NiYb₂BaO₅, thin (100)-oriented layer, about 7 Å thick, with cobalt in place of the outermost nickel
functional: HSE06 hybrid DFT
remark: doubtful: the run may have ended in a false, metastable or unconverged electronic or spin state; 4f moments left out
largest spin moment on one atom: 1.624 μB

HgSnSe [P3m1], (11-20) surface, 6.2 Å film
functional: r2SCAN meta-GGA
surface energy: 0.2 J/m2

Pt₉Hf₂Sb [P4/mmm], neutral Pt vacancy (VPt) (site 1 of 4), 24-atom supercell
functional: r2SCAN meta-GGA
density of states within about 0.4 eV of the Fermi level: 0.364 states/eV per atom

Ge₅Si₃ [Pm], neutral Si-on-Ge antisite defect (SiGe) (site 5 of 5), 32-atom host supercell, Ge-rich regime
functional: WC
remark: doubtful: it includes the strain energy of another functional's geometry
formation energy: -0.1 eV

PdV₂ [Fd3̄m], neutral Pd vacancy (Vac(Pd)), 24-atom host supercell, V-rich regime
functional: SevenNet-0 (machine-learned potential)
formation energy: 2.3 eV

AlGa₂BN₄ [P4̄2m], neutral N vacancy (VN), 32-atom supercell
functional: AK13
net spin moment of the cell: 1 μB
largest spin moment on one atom: 0.324 μB

Au₃Ni [P4/mmm]
functional: HSE06 hybrid DFT
remark: doubtful: it includes the strain energy of another functional's geometry
formation energy: 0.1 eV/atom

Al₃Pd₂Nb [P4/mmm]
functional: HISS
density of states within about 0.4 eV of the Fermi level: 0.248 states/eV per atom

Re₃TaS₄Te₄ [R3m], Sb-for-Te substitution (SbTe) (next to 3 Re), sublattice concentration 1/16
functional: r2SCAN meta-GGA
density of states within about 0.4 eV of the Fermi level: 0.410 states/eV per atom

Tl5F3Br2 [C2/m]
functional: DFT (PBEsol)
bulk modulus: 14 GPa

AuURbSe₃(110) surface [Cmcm], 7.9 Å thick film
functional: r2SCAN+SOC
remark: doubtful: it includes the strain energy of another functional's geometry
surface energy: 0.5 J/m2

Ta4PtNi [P4/mcc], (101) surface, 5.9 Å film
functional: PET-OMat-S (machine-learned potential)
surface energy: 2.5 J/m2